{"formula": "melt-quenched amorphous InGaZnO₄ (quench rate 3 K/ps)", "case": "O atom (bonded to 3 In and 1 Zn at 1.95 to 2.32 Å), defect-free quenched configuration #2", "xc": "HSE06 on r²SCAN geometries", "remark": "such values missed their lab check; a learned potential made the glass", "quadrupole coupling C_Q of ¹⁷O [MHz]": 1.33}